With r2SCAN+rVV10//rev-vdW-DF2, we obtain for H transfer from NH3* to hfac* to form Hhfac* and NH2* on the Ir(100) surface (Hhfac: hexafluoroacetylacetone (enol), hfac: hexafluoroacetylacetonate) (remark: not checked against measurements) a reaction energy with each species adsorbed separately of -0.26 eV.
Calculations on an O atom (of a hydroxyl; neighbours Ga at 1.92 Å (which has 4 O), Ga at 1.95 Å (5 O); H at 0.993 Å; 0.99 Å from the defect) at interstitial H (charge +1; as a hydroxyl; nearest metals Ga at 2.3 Å, Ga at 2.4 Å, Ga at 2.7 Å, Ga at 2.9 Å and Ga at 3.0 Å) in amorphous Ga-Zn-O with Ga:Zn = 5:1 (1 eV line broadening, absolute energy scale set by the measured peak of ZnO) with LAK with a full core hole on r2SCAN geometries (remark: such values missed their lab check; a learned potential made the glass) yield an O K-edge absorption onset at a cross section of 0.25 Mb of 534.23 eV, an intensity-weighted mean energy of the O K-edge absorption (528–548 eV) of 539.60 eV, a location of the 1st of 2 maxima in the O K-edge absorption cross-section of 536.0 eV and an absorption peak position E_peak at the O K edge (peak 2 of 2) of 538.4 eV.
Calculations on a Si dangling bond (backed by two Si and one Ge, a centre of the Pb family) near the interface of SiO2 on biaxially strained Si0.5Ge0.5(001) (in-plane lattice constant of Si) (0.9 Å into the Si0.5Ge0.5 from interface 1, total charge -1, reaction: Si-H + H in a bond of the channel → bare Si + H2) with r2SCAN + harmonic transition-state theory (remark: one path at one site in one model; the bonds that change differ from those named; the products have a lower arrangement; only H's modes are counted; no tunnelling; the same calculation in HSE06 missed its lab check) yield a hydrogen/deuterium rate ratio of the back reaction at 125 °C of 3.2 and a hydrogen/deuterium rate ratio of the back reaction at 400 °C of 2.5.
With ωB97M-V/SMD//B3LYP-D4, we obtain for hydrolytic Si–Cl bond cleavage by aqueous acid (H3O⁺) in the Si(SiH3)3–Cl cluster model of halogen-etched Si (no further explicit waters, etchant at 1 mol/L, direct path with no adduct) (remark: this method missed its lab check; with so few waters the barrier may be far off) a gas-phase electronic energy component of the Gibbs free energy of activation at 25 °C of 11.7 kJ/mol, a continuum solvation term of the activation Gibbs energy ΔG‡ at 25 °C of 153.8 kJ/mol, a ΔZPVE term in ΔG‡ (25 °C) of -10.5 kJ/mol, a thermal enthalpy correction to ΔG‡ (excluding ZPE) at 25 °C of -0.8 kJ/mol and a −TΔS‡ at 25 °C of 35.7 kJ/mol.
Calculations on interstitial F in the subsurface of Sc-terminated ScSi(010) (axes c < a < b, the most weakly bound atom of an adsorbed layer of 10.3 F atoms/nm² (6 per cell), with the others left on the surface, most stable site up to 2.15 Å deep) with BEEF-vdW on rescaled rev-vdW-DF2 geometries (remark: the same calculation in rev-vdW-DF2 missed its lab check on pure metals; metastable, as a structure with another adatom moved lies lower) yield an energy relative to the adsorbed state F* of 1.00 eV.
With RPBE//rev-vdW-DF2, we obtain for NH3 adsorbed on Ru/Si-terminated CsCl-type RuSi(110) precovered with 10.3 Si per nm² (0.97 nm² cell) (remark: the same calculation in rev-vdW-DF2 missed its lab check on clean surfaces) a ΔE_ads (negative for stable adsorption) of -0.21 eV and a change in adsorption energy relative to the clean surface (positive = weaker binding) of 0.31 eV.
With binary-encounter-Bethe (BEB) theory on G0W0 levels//ωB97X-D3(BJ), we obtain for gaseous SnBr (name: tin monobromide) (remark: not checked against measurements) a rate coefficient for ionization by electron impact (Maxwell–Boltzmann distribution, k_BT_e = 2 eV) of 1.1e-15 m³/s, a rate coefficient for ionization by electron impact (Maxwell–Boltzmann distribution, k_BT_e = 3 eV) of 5.7e-15 m³/s, a rate coefficient for ionization by electron impact (Maxwell–Boltzmann distribution, k_BT_e = 5 eV) of 2.6e-14 m³/s and a rate coefficient for ionization by electron impact (Maxwell–Boltzmann distribution, k_BT_e = 10 eV) of 9.7e-14 m³/s.
Calculations on an O atom (neighbours Ga at 1.84 Å (which has 4 O), In at 2.13 Å (5 O), In at 2.15 Å (5 O); 2.36 Å from the defect) at an O vacancy (charge 0; the missing O was bonded to 1 In, 1 Ga and 2 Zn; nearest metals Zn at 1.6 Å, Zn at 1.6 Å, In at 2.0 Å, Ga at 2.3 Å and Zn at 3.3 Å) in amorphous In-Ga-Zn oxide (In:Ga:Zn = 2:1:3) with HSE06 ΔSCF on r2SCAN geometries (remark: not checked against measurements; a learned potential made the glass) yield an EB(O 1s) − ⟨EB(O 1s, defect-free film)⟩ of 0.15 eV.
With RPBE on r2SCAN+rVV10 geometries, we obtain for a shorted capacitor of polar (Pca21) ZrO2 (001) between Pd(111) electrodes (8 cation planes thick, fcc Pd strained to fit the film, abrupt single-domain model, polarization counted from cubic fluorite) (remark: the same calculation in r2SCAN+rVV10 missed its lab check; the electrode is strained by up to 5.9%; includes any change in the interface's bonding) a change in electron Schottky barrier height on polarization reversal (P away from minus toward the electrode) of -0.64 eV.
With HSE06//r2SCAN+rVV10, we obtain for the removal of one surface atom as H2O(g) on clean (110) surface of rutile-phase GeO2 following HF adsorption to a coverage of 3.7 molecules/nm² (1.07 nm² surface cell) (remark: not checked against measurements; an upper bound; sensitive to the slab's thickness) an energy cost of removal at the easiest site found, with any ligands abstracted from the surface of 2.94 eV.
With LAK on r2SCAN geometries, we obtain for an O atom (bonded to 2 In, 1 Ga and 1 Zn; 2.96 Å from the defect) at an O vacancy with one H 3.9 Å away (charge -1; as H on metal; the missing O was bonded to 2 In and 1 Zn; the metals nearest to the vacant site are Ga at 1.1 Å, Zn at 1.8 Å, Zn at 2.0 Å, In at 3.3 Å and Zn at 3.4 Å) in amorphous In-Ga-Zn-O (In:Ga:Zn = 3:1:1) (remark: such values missed their lab check; a learned potential made the glass; it may ionize in a larger cell; metals trap two of the electrons, and in HSE06 such forms are almost never as stable as charge +1) a ¹⁷O quadrupolar coupling constant C_Q of -3.01 MHz.
With r2SCAN with semicore states, we obtain for an O atom (bonded to 4 In at 2.05 to 2.57 Å) in a-In2O3 (quenched sample no. 6, free of defects) (remark: such values missed their lab check; a learned potential made the glass) a ¹⁷O quadrupolar coupling constant C_Q of 3.07 MHz.
Calculations on vacancy-mediated migration of bismuth in TaSi2 (#180) (substituting for Si, as a complex with a vacant Si site) with optB86b-vdW on r2SCAN geometries (remark: not checked against measurements; activation energies built on it missed their lab check) yield an Em along [001] of 1.42 eV, an upper limit on the migration energy for diffusion in all three dimensions of 1.42 eV and a highest saddle-point energy for solute jumps, relative to the most stable solute–vacancy pair of 0.52 eV.
With LAK ΔSCF on r2SCAN geometries, we obtain for an In atom (with a share of the trapped electrons; neighbours O at 2.11, 2.16, 2.22, 2.34 and 2.42 Å; nearest metal In at 2.90 Å; 2.87 Å from the defect) at interstitial H (charge -1; as a hydroxyl; nearest metals Zn at 2.3 Å, Zn at 2.4 Å, Zn at 2.5 Å, In at 2.9 Å and Zn at 2.9 Å) in amorphous In-Ga-Zn-O (In:Ga:Zn = 5:1:6) (remark: not checked against measurements; a learned potential made the glass; it may ionize in a larger cell; metals trap two of the electrons, and in HSE06 such forms are almost never as stable as charge +1; includes a lasting rearrangement of the glass; without the cell's charged background, about 0.2 eV higher per unit of positive charge) an EB(In 3d) − ⟨EB(In 3d, defect-free film)⟩ of -0.46 eV.
Calculations on BP (F-43m) with Ge on 6.25% of the B sites (2.7×10²¹ cm⁻³) (periodic array of neutral dopants, at the undoped r2SCAN lattice, no spin-orbit coupling) with TASK on r2SCAN geometries (remark: the same calculation in HSE06 missed its lab check) yield a calculated host band gap change from the same number of free electrons alone (jellium countercharge, no dopant atoms) of -0.038 eV, an electron optical mass in the jellium-doped pure host at equal carrier density of 0.416 mₑ and an unscreened free-carrier plasma energy of the undoped crystal with as many electrons and a uniform neutralising background of 2.98 eV.
With a mean-field microkinetic model on optB88-vdW//rev-vdW-DF2 (worse than guessing on published processes), we obtain for thermal ALD of TiSi2 on Si-terminated C49-TiSi2(021) (axes a < c < b) from TiCpCl3, then SiH4, then H2 (doses: 10 Pa for 2 s then 100 Pa for 10 s then 100 Pa for 10 s, with 5 s purges) (remark: this model missed its lab check; the model has no sink for the precursor's carbon, so any that stays limits growth; some by-products' volatility is assumed; no growth of TiSi2, with solid SiC favoured; that may be false, as this functional puts deposition too far uphill) a net Si loading per cycle at T = 100 °C of 0.00 atoms/nm², a net Ti loading per cycle at T = 100 °C of 0.00 atoms/nm², a net Si loading per cycle at T = 200 °C of 0.00 atoms/nm², a net Ti loading per cycle at T = 200 °C of 0.00 atoms/nm², a net Si loading per cycle at T = 300 °C of 0.00 atoms/nm² and a net Ti loading per cycle at T = 300 °C of 0.00 atoms/nm².